{"formula": "elemental silicon", "case": "Au_{Si}–C_{Si} center, charge 0, spin 1/2, about Cs symmetry, nucleus: Si with 4 Si at 2.35 to 2.38 Å, 7.63 Å from the atom with the most spin, mean of 2 alike", "xc": "PBEsol on HSE06 geometries", "net spin on the atom (in its Voronoi cell) [electrons]": 0.017}
{"formula": "monoclinic hafnium(IV) oxide", "sg": "P21/c, #14", "case": "F_{O}–F_{O} center, charge -1, spin 1/2, on the O site with 3 Hf at a mean 2.08 Å and the O site with 3 Hf at a mean 2.08 Å, about C1 symmetry, nucleus: Hf with 6 O at 2.03 to 2.34 Å, 3.08 Å from the atom with the most spin", "xc": "PBEsol on HSE06 geometries", "net spin on the atom (in its Voronoi cell) [electrons]": 0.151}
{"formula": "quartz (silicon(IV) oxide)", "sg": "P3221, #154", "case": "Cu_{Si} center, charge 0, spin 3/2, about C2 symmetry, nucleus: Si with 4 O at 1.61 to 1.63 Å, 3.11 Å from the atom with the most spin, mean of 2 alike, the lower in isotropic coupling's size of 2 such", "xc": "r²SCAN on HSE06 geometries", "net spin on the atom (in its Voronoi cell) [electrons]": 0.007}
{"formula": "4H-SiC", "sg": "P63mc", "case": "F on C's site, 4H polytype, charge +2, spin 1/2, on the quasi-cubic site of C, about Cs symmetry, nucleus: Si with 4 C at 1.87 to 1.89 Å, 3.08 Å from the atom with the most spin", "xc": "HSE06", "remark": "this charge is never the stable one", "net spin on the atom (in its Voronoi cell) [electrons]": 0.010, "net s spin on the atom (in its PAW sphere) [electrons]": 0.003, "net p spin on the atom (in its PAW sphere) [electrons]": 0.001, "net d spin on the atom (in its PAW sphere) [electrons]": 0.001}